Calculated properties

BaAl2S4 (P4/nbm), neutral Al interstitial, 28-atom cell; EV93; total spin moment m$_{s}$ of the cell 1 Bohr magnetons; highest spin moment of any atom 0.111 Bohr magnetons
rhombohedral KYIn$_{2}$Cl$_{6}$ (R3), Zr substituting for Y ($\mathrm{Zr_{Y}}$), substituted fraction x = 1/4; LDA; total spin moment m$_{s}$ of the cell 0.997 Bohr magnetons; highest spin moment of any atom 0.611 Bohr magnetons
M'-LuTaO4 (P2/c), Te substituting for Lu, 1 in 4; LDA (remark: doubtful); total spin moment m$_{s}$ of the cell 0.099 Bohr magnetons; highest spin moment of any atom 0.024 Bohr magnetons
trigonal Mg$_{4}$Zn$_{4}$S$_{7}$Se (P3m1), neutral Zn vacancy ($\mathrm{V_{Zn}}$) (site 2 of 4), 48-atom simulation cell; PBEsol (remark: doubtful: the moment doesn't fit the electron count, so bands are partly filled on this k-mesh); total spin moment m$_{s}$ of the cell 1.737 Bohr magnetons; highest spin moment of any atom 0.269 Bohr magnetons
brownmillerite Ca$_{2}$Al$_{2}$O$_{5}$, Na substituting for Ca ($\mathrm{Na_{Ca}}$), substituted fraction x = 1/8; r2SCAN; total spin moment m$_{s}$ of the cell 1 Bohr magnetons; highest spin moment of any atom 0.140 Bohr magnetons
tetragonal CdIn$_{2}$O$_{4}$ (I4$_{1}$/amd), Na substituting for Cd ($\mathrm{Na_{Cd}}$), substituted fraction x = 1/4; r2SCAN; total spin moment m$_{s}$ of the cell 1 Bohr magnetons; highest spin moment of any atom 0.137 Bohr magnetons
rhombohedral MgLa$_{2}$GeO$_{6}$ (R$\bar{3}$), Gd substituting for La ($\mathrm{Gd_{La}}$), substituted fraction x = 1/6; r2SCAN; total spin moment m$_{s}$ of the cell 7 Bohr magnetons; highest spin moment of any atom 6.761 Bohr magnetons
monoclinic Li$_{3}$TaO$_{4}$ (P2/c), neutral Li vacancy ($\mathrm{V_{Li}}$) (site 6 of 6), 48-atom simulation cell; r2SCAN; total spin moment m$_{s}$ of the cell 1 Bohr magnetons; highest spin moment of any atom 0.177 Bohr magnetons